First-principles data

crystal  space group  system  functional  remark  result
SrI2  Pnma  (001) surface, 8.5 Å film  PBE  -  IP 6.34 eV
platinum cobalt silicide PtCo<sub>3</sub>Si<sub>4</sub>  Amm2  -  r2SCAN  -  density of electronic states g(E) within roughly 0.4 eV on either side of the Fermi level 0.329 states/eV per atom; spin polarization near E<sub>F</sub> -40.21 %; max. atomic spin moment m<sub>s</sub> 0.802 Bohr magnetons
CdZnTe2  Pmn21  (100) surface, 9.0 Å film  r2SCAN  -  surface energy 0.23 J/m2
ordered SnMg<sub>0.5</sub>Cd<sub>0.5</sub>O<sub>2</sub>  -  nanosheet  PBE  doubtful: it includes the strain energy of another functional's geometry  alloy formation energy referenced to the corresponding SnCdO<sub>2</sub> and SnMgO<sub>2</sub> sheets 2.290 meV atom⁻¹
gadolinium nickel silicide GdNiSi  P4/nmm  (100) surface, 8.0 Å thick  PET-OMat-S (machine-learned potential)  -  surface energy 1.10 J/m2
Ge2SeTe  Cm  -  PET-OMat-S (machine-learned potential)  -  volume 26.2 Å^3/atom
ordered NaZnP<sub>0.5</sub>Sb<sub>0.5</sub>  P4mm  -  PBEsol  -  volume 21.0 Å^3/atom
calcium osmium hydride Ca<sub>2</sub>OsH<sub>6</sub>  Fm-3m  -  PW91  -  volume 10.5 Å^3/atom